| Compound | Space group | Functional | Result |
|---|---|---|---|
| C13H11Br2NO3S2 | P-1 | r²SCAN+rVV10 shifted to the HSE06 gap | refractive index n at 37° from [100] (λ = 589 nm) 1.63; n(589 nm) at 27° from c 2.08; index of refraction at 48° to the b-axis for a wavelength of 589 nm 2.93 |
| GaBiTeO6 | P-31c | r²SCAN shifted to the HSE06 gap+SOC | index of refraction at 589 nm for light polarized perpendicular to the c-axis 2.22; refractive index at 589 nm for light polarized along c 2.25 |